Compound; Symmetry; Case; Method; Remark; Result
Zr2WMo3; R-3m; Nb substituting for W, 1 in 4; mBEEF; -; density of states within about 0.4 eV of the Fermi level 0.626 states/eV per atom
AlCu3Nb2; P63/mmc; -; HSE06; -; "density of states within about 0.4 eV of the Fermi level 0.550 states/eV per atom; spin polarisation near the Fermi level -45.96 %; largest spin moment on one atom 0.701 μB"
CaMgInZn4; I-4m2; -; MS0; -; density of states within about 0.4 eV of the Fermi level 0.343 states/eV per atom
Ra2HgAs2; P4/mbm; -; OFR2; -; density of states within about 0.4 eV of the Fermi level 0.471 states/eV per atom
1T-PdTe2; -; -; r2SCAN; -; density of states within about 0.4 eV of the Fermi level 0.471 states/eV per atom
Al6Fe; Cmcm; Ge_Al (site 2 of 3), substitution level 1/24; BEEF-vdW; -; density of states within about 0.4 eV of the Fermi level 0.351 states/eV per atom
PdMnP; P31m; -; SCAN+rVV10; -; "density of states within about 0.4 eV of the Fermi level 0.588 states/eV per atom; spin polarisation near the Fermi level -14.33 %; largest spin moment on one atom 3.034 μB"
Ca2PdCuP2; P-6m2; -; PBEsol; doubtful; density of states within about 0.4 eV of the Fermi level 0.269 states/eV per atom
V5TiSb2; P-4m2; -; HSE12s; -; density of states within about 0.4 eV of the Fermi level 0.602 states/eV per atom
VZr2S4Te2; Cm; -; HSE06+D3(BJ); -; "density of states within about 0.4 eV of the Fermi level 0.222 states/eV per atom; spin polarisation near the Fermi level 32.09 %; largest spin moment on one atom 1.733 μB"
AlRh3; P4/mbm; neutral V_Rh (13-fold site), cell size N_atoms = 32; optPBE-vdW; -; density of states within about 0.4 eV of the Fermi level 0.910 states/eV per atom
IrSr2Ge; Amm2; neutral Ir_i, cell size N_atoms = 32; OFR2; -; density of states within about 0.4 eV of the Fermi level 0.590 states/eV per atom